Calculated properties

Q: What does DFT (r2SCAN) give for tetragonal Ba₂CuBr₆ [I4/mmm]?
A: The enthalpy of formation is -1.9 eV atom⁻¹.

Q: What does DFT (r2SCAN) give for tetragonal Na₂SrSiSe₄ [I-42m]?
A: The enthalpy of formation is -1.3 eV atom⁻¹.

Q: What does RPA@r²SCAN give for hexagonal Ta₂MoCrN₄ [P-6m2]?
A: The enthalpy of formation is -0.7 eV atom⁻¹.

Task: estimate the DFT (PBEsol) result for hexagonal CrNiGe [P6₃/mmc] (remark: not the ground state).
Answer: enthalpy of formation -0.2 eV atom⁻¹

Q: What does DFT (LDA) give for cubic Hf₃Pd [Pm-3n] (remark: doubtful: it includes the strain energy of another functional's geometry)?
A: The enthalpy of formation is -0.3 eV atom⁻¹.

Task: estimate the DFT (LDA) result for hexagonal PtCu₁₅ [P-6m2] (remark: doubtful: it includes the strain energy of another functional's geometry).
Answer: enthalpy of formation 0.0 eV atom⁻¹

Q: What does TM give for orthorhombic Y₂Ru₃RhB₄C₂ [C222] (remark: doubtful: it includes the strain energy of another functional's geometry)?
A: The enthalpy of formation is -0.4 eV atom⁻¹.

Task: estimate the DFT (r2SCAN) result for tetragonal Sn₂Zn₂SeTe₃ [I4/mmm].
Answer: enthalpy of formation -0.2 eV atom⁻¹

Task: estimate the r²SCAN+D3(BJ) result for orthorhombic SNF₃ [Pnma].
Answer: enthalpy of formation -0.9 eV atom⁻¹

Task: estimate the MS1 result for tetragonal Cs₂IrF₅ [P4/mmm] (remark: doubtful: it includes the strain energy of another functional's geometry).
Answer: enthalpy of formation -2.0 eV atom⁻¹

Task: estimate the hybrid DFT (HSE06) result for orthorhombic BeMg₃TeS₃ [Amm2].
Answer: enthalpy of formation -1.3 eV atom⁻¹

Task: estimate the DFT (PBEsol) result for tetragonal Mn₅In₂Al [I4/mmm].
Answer: enthalpy of formation 0.2 eV atom⁻¹

Task: estimate the DFT (PBEsol) result for monoclinic InGa₆P₄Sb₃ [Cm].
Answer: enthalpy of formation -0.2 eV atom⁻¹

Task: estimate the rVV10 result for cubic Fe₇Cu [Fm-3m] (remark: doubtful: it includes the strain energy of another functional's geometry).
Answer: enthalpy of formation 0.2 eV atom⁻¹

Task: estimate the DFT (r2SCAN) result for trigonal B₄P₂AsSb [P3m1].
Answer: enthalpy of formation -0.1 eV atom⁻¹

Q: What does DFT (PBEsol) give for cubic Nb₆GaBi [Pm-3]?
A: The enthalpy of formation is -0.1 eV atom⁻¹.